At the r2SCAN+rVV10 level, hexagonal molybdenum diselenide (0001) on tetragonal La2Pd2O5 (100) shows an ideal work of separation of 0.453 J/m^2, a shortest distance across the interface of 2.89 Å and a dipole-induced potential shift at the interface of 0.323 eV.
According to r2SCAN+rVV10 with HSE06 band edges, a bilayer with molybdenum ditelluride on top of bismuth telluride (remark: unreliable, as it has next to no gap; this method failed a lab check: barrier for holes) has a valence band step from MoTe2 to Bi2Te3 of -0.497 eV.
At the r2SCAN+rVV10 level, silver (111) on aluminum fluoride (11−20) (remark: this method failed a lab check: a work of adhesion's change between two substrates) shows an ideal work of separation of 0.270 J/m^2, a work of adhesion (lesser of the work of separation and twice the metal surface energy) of 0.270 J/m^2 and a Young contact angle θY of 141 °.
At the r2SCAN+rVV10 level, orthorhombic ScAlN2 (010) [wurtzite (10-10)] on hexagonal tungsten diselenide (0001), coincidence cell 2 shows an ideal work of separation of 0.693 J/m^2, a shortest distance across the interface of 2.86 Å and a dipole-induced potential shift at the interface of -0.522 eV.
According to r2SCAN+rVV10, cubic FeNi3 (110) on C-type lutetium oxide (110) (remark: this method failed a lab check: work of separation) has an ideal work of separation of 2.24 J/m^2.
At the r2SCAN meta-GGA level, SnGa2CdAs4 (I-42m) shows an atomic volume of 25.4 Å^3/atom.
According to r2SCAN with HSE06 band edges, the holmium/aluminum phosphide (110) interface (remark: this method failed a lab check: a barrier's change between two contacts on one III–V crystal; this method failed a lab check: a barrier's change between two nitrides or other such compounds on Si or Ge; 4f levels left out) has an n-SBH of 0.393 eV and a p-SBH of 1.86 eV.
According to r2SCAN+rVV10, R-3m BaTiF6(10-10) on Fm-3m SnTe(100) has an ideal work of separation of 0.202 J/m^2, a shortest distance across the interface of 2.99 Å and a dipole-induced potential shift at the interface of 0.148 eV.